Calculated properties

Q: What does r²SCAN+D3(BJ) give for trigonal W3S2Se2Te2 in #156 (P3m1 order with 4% unlike pairs)?
A: The density is 8.726 g/cm³, the mean distance to the nearest neighbour is 2.540 Å, the lattice constant a is 3.325 Å and the lattice constant c is 40.89 Å.

Task: estimate the PBEsol result for tetragonal gadolinium niobate (+2.4% biaxial strain in the (001) plane).
Answer: lattice constant a 5.346 Å, lattice constant c 10.85 Å, density 6.732 g/cm³, mean distance to the nearest neighbour 1.962 Å, shortest distance from Nb to its first shell of neighbours 1.879 Å and longest distance from Nb to its first shell of neighbours 1.879 Å

Task: estimate the CHGNet 0.3.0 (machine-learned potential) result for monoclinic Ag2SiS3 in #14 (+3% uniaxial strain along [010]).
Answer: volume 22.4 Å³ per atom

Task: estimate the PBEsol+DMFT result for KMoBr6 in R-3m (on the lattice of RbMoBr6).
Answer: largest lasting moment of a d shell in the paramagnet 0.964 μB, largest instantaneous moment of a d shell 1.893 μB and mass enhancement of the quasiparticles 1.715

Task: estimate the PBEsol result for tetragonal Nb4Pt5Pd in #123.
Answer: bulk modulus 250 GPa

Q: What does optB88-vdW give for tetragonal HfIrGa5 in #123?
A: The density of states within about 0.2 eV of the Fermi level is 0.383 states/eV per atom.

Task: estimate the r2SCAN result for tetragonal Ag2F3 in #123.
Answer: formation energy -1.16 eV per atom

Q: What does r2SCAN give for V6WFe in Amm2 (+1% biaxial strain in the (001) plane)?
A: The volume is 13.2 Å³ per atom.

Task: estimate the PET-OMAD-S (machine-learned potential) result for trigonal La6ZrNbBi10 in #162.
Answer: elastic constant C44 22.44 GPa, Poisson's ratio (Hill average) 0.315, longitudinal speed of sound in a polycrystal 2.942 km/s, transverse speed of sound in a polycrystal 1.530 km/s and elastic Debye temperature 165.6 K

Task: estimate the SevenNet-0 (machine-learned potential) result for tetragonal ordered Al2BiSe0.5S0.5 in #119.
Answer: formation energy -0.11 eV per atom

Task: estimate the PBEsol result for NbMoW2Ru4Co8 in I4mm.
Answer: density of states within about 0.4 eV of the Fermi level 0.896 states/eV per atom

Q: What does LDA give for tetragonal Al2GeSe in #122 (-2.4% biaxial strain in the (001) plane, other dimensions held)?
A: The electron effective mass is 0.32 electron masses.

Task: estimate the r2SCAN result for rhombohedral BiTl2FeO6 in #146 (remark: not the ground state).
Answer: elastic Debye temperature 298.2 K

Task: estimate the r²SCAN+rVV10 result for orthorhombic BaPbNCl in #25.
Answer: density of states within about 0.2 eV of the Fermi level 0.246 states/eV per atom and mean Fermi velocity 3.874 10⁵ m/s

Q: What does LDA give for tetragonal ordered Co2Ge0.5Si0.5 in #123 (on the lattice of Pt4GeSi)?
A: The magnetic moment is 0.44 μB per atom.

Task: estimate the mBEEF result for SnGeO4 in Cmmm (+2.4% biaxial strain in the (100) plane).
Answer: hole mass (harmonic mean over directions) 1.526 m_e, energy relative to the unstrained cell 15.02 meV/atom and mean in-plane stress, positive in tension 10.99 GPa